First-principles data

Calculations on Al1 Cd1 In1 O4 (space group No. 160) with PBEsol yield a formation energy of -2.0 eV/atom.
Calculations on ZnPbSSe (space group R3m) with revPBE (remark: doubtful: it includes the strain energy of another functional's geometry) yield a formation energy of -0.5 eV/atom.
Calculations on Ga2 In1 Lu1 O6 (space group No. 164) with PBEsol yield a formation energy of -2.4 eV/atom.
With PBE, we obtain for Si6C5Ge (space group P31m) a formation energy of 0.0 eV/atom.
With PBE, we obtain for Hf1 Nb1 O6 Sr2 (space group No. 123) (remark: doubtful: it includes the strain energy of another functional's geometry) a formation energy of -3.2 eV/atom.
With r2SCAN, we obtain for Cd2 S3 Te3 Zn4 (space group No. 8) a formation energy of -0.7 eV/atom.
Calculations on LuBiAl2O6 (space group P4/mmm) with PBEsol yield a formation energy of -2.7 eV/atom.
Calculations on Al6 Eu1 Fe6 (space group No. 71) with PBE+U yield a formation energy of -0.3 eV/atom.